m-HfO₂(-111) (bare, then O exchanged for 2 F, 0.8/nm²), recoil ejection of HfF from the surface, kick along the outward normal to the group HfF as a whole with ligands that it shared with its neighbours, which has 6 Hf-O and 2 F-Hf bonds to the surface and whose Hf lies 1.59 Å below the highest atom, 1.31 nm² cell at 0 K, one trajectory after a recoil of 22.75 eV, the departing fragment being the kicked atoms with any ligands that hung on them, less any that have broken away by r2SCAN molecular dynamics (remark: may be off, as the trajectory didn't conserve energy well) → sum of the atomic-sphere magnetic moments of the departing fragment at 12.67 fs 0.00 Bohr magnetons, sum of the atomic-sphere magnetic moments of the departing fragment at 22.8 fs 0.00 Bohr magnetons, sum of the atomic-sphere magnetic moments of the departing fragment at 35.78 fs 0.00 Bohr magnetons, sum of the atomic-sphere magnetic moments of the departing fragment at 49.22 fs 0.00 Bohr magnetons, sum of the atomic-sphere magnetic moments of the departing fragment at 64.9 fs 0.00 Bohr magnetons, sum of the atomic-sphere magnetic moments of the departing fragment at 82.01 fs 0.00 Bohr magnetons